Calculated properties

Q: What does PBE give for the FeNiB2(010) surface (No. 26) (11.7 Å slab) (remark: doubtful)?
A: The average DOS within approximately ±0.2 eV of the Fermi level is 0.646 states/eV per atom.

Q: What does PBEsol give for the (11-20) surface of HfWN2 (P-6m2) (8.7 Å film)?
A: The average DOS within approximately ±0.2 eV of the Fermi level is 0.447 states/eV per atom.

Task: estimate the PBEsol result for the (110) surface of Ru2FePb (Fm-3m) (8.8 Å film).
Answer: average DOS within approximately ±0.2 eV of the Fermi level 1.170 states/eV per atom, spin polarization around the Fermi energy 30.02 % and largest atomic spin magnetic moment 2.886 μ_B

Q: What does revPBE give for the Nb4AlTe8(001) surface (No. 216) (16.9 Å slab)?
A: The average DOS within approximately ±0.2 eV of the Fermi level is 0.458 states/eV per atom.

Q: What does r²SCAN give for the PtAg3Cu4(11-20) surface (No. 160) (5.4 Å slab)?
A: The average DOS within approximately ±0.2 eV of the Fermi level is 0.354 states/eV per atom.

Q: What does LDA give for the CoCuAl(110) surface (No. 107) (10.0 Å slab)?
A: The average DOS within approximately ±0.2 eV of the Fermi level is 0.771 states/eV per atom.

Task: estimate the PW91 result for the Li2PdIn(110) surface (No. 216) (8.9 Å slab).
Answer: average DOS within approximately ±0.2 eV of the Fermi level 0.481 states/eV per atom

Q: What does PBEsol give for a (010) surface slab of Fe2Co (t_film ≈ 8 Å, surface ∥ parent {110}_cubic, outermost Fe → Al)?
A: The average DOS within approximately ±0.2 eV of the Fermi level is 0.791 states/eV per atom, the spin polarization around the Fermi energy is -32.94 % and the largest atomic spin magnetic moment is 2.296 μ_B.

Q: What does PBE give for the NbZrN2(11-20) surface (No. 187) (9.1 Å slab)?
A: The average DOS within approximately ±0.2 eV of the Fermi level is 0.552 states/eV per atom.

Task: estimate the PW91 result for CoNiSi4 (No. 123).
Answer: average DOS within approximately ±0.2 eV of the Fermi level 0.202 states/eV per atom

Task: estimate the PBEsol result for the marcasite-type copper diselenide(010) surface (12.2 Å slab).
Answer: average DOS within approximately ±0.2 eV of the Fermi level 0.507 states/eV per atom

Q: What does LDA give for the CeFe2Si2(101) surface (No. 139) (3.6 Å slab) (remark: doubtful)?
A: The average DOS within approximately ±0.2 eV of the Fermi level is 1.174 states/eV per atom.